* SiHOC(CH3)(CHC(CH3)(O))/IrSi(011) (Si-terminated, cell axes b < a < c): rev-vdW-DF2 Si-H bond length within the adsorbate 1.49 Å
* SiHI2(ads) on CoSi(100) with Co/Si termination: rev-vdW-DF2 Si-H bond length within the adsorbate 1.78 Å
* SiHN(CH3)2 on a C54 TiSi2(131) surface terminated by both Si and Ti atoms (indexed with a < b < c): rev-vdW-DF2 Si-H bond length within the adsorbate 1.64 Å
* SiH4 coadsorbed with a pre-existing Cp adlayer (1.9 per nm²) on Ni/Si-terminated NiSi(111), 1.54 nm² cell: rev-vdW-DF2 Si-H bond length within the adsorbate 1.49 Å
* SiH3I adsorbed on the (111) facet of NiSi2 with Si as the terminating layer: rev-vdW-DF2 Si-H bond length within the adsorbate 1.49 Å, Si-I bond length within the adsorbate 2.47 Å
* SiH3Cl adsorbed on Si-terminated tetragonal MoSi2(112) precovered with 16.9 Si per nm², 1.24 nm² cell: rev-vdW-DF2 (remark: the surface itself rearranges; the layer rearranges into a lower form than its reference; the layer has a lower arrangement that the search missed) Si-H bond length within the adsorbate 1.49 Å, Si-Cl bond length within the adsorbate 2.08 Å
* SiHN(C(CH3)(NCH3))(CH3) adsorbed on Ru/Si-terminated CsCl-type RuSi(110): rev-vdW-DF2 Si-H bond length within the adsorbate 1.51 Å
* SiH4* on Si-precovered Ir(111), 7.8 Si nm⁻², 1.03 nm² cell: rev-vdW-DF2 Si-H bond length within the adsorbate 1.49 Å